Calculated properties

Task: estimate the rev-vdW-DF2 result for the band of the torsion of OH bonded to Si (the lower in wavenumber of 2 such; one mode per cell) at the reacting site after the step O-H* + SiMe3(NEt2) → O-SiMe2(NEt2)* + CH4 on α-cristobalite SiO₂(101) surface with 4.9 single silanol groups per nm² (lateral cell size 1.6 nm²) (remark: such values missed their lab check in r2SCAN+rVV10; the product may have lower forms; less sure, as it couples to atoms that were held).
Answer: harmonic normal-mode frequency 629 1/cm